Computed values

Formula & Space group & System & Theory & Free-carrier plasma frequency ω$_{p}$ [eV] \\
\hline
Bi$_{5}$S$_{7}$ & C2/m & - & r2SCAN, from the optical spectrum & 2.60 \\
Ca$_{2}$ScO$_{3}$ & Immm & - & r2SCAN, from the optical spectrum & 4.30 \\
Ni$_{3}$GeS & Pnma & wavelength: 633, thickness: 10 & r2SCAN+rVV10, from the optical spectrum & 2.46 \\
RhZn$_{6}$ & Cmmm & - & r2SCAN, from the optical spectrum & 5.63 \\
U$_{2}$PtC$_{2}$ & I4/mmm & - & r2SCAN, from the optical spectrum & 3.11 \\
Lu$_{6}$FeBi$_{2}$ & P-62m & - & r2SCAN+rVV10, from the optical spectrum & 1.94 \\
Sc$_{6}$Ni$_{2}$Cd & Immm & wavelength: 210, thickness: 10 & r2SCAN, from the optical spectrum & 1.50 \\
AgAu$_{5}$Si & P4/mmm & - & r2SCAN, from the optical spectrum & 7.29 \\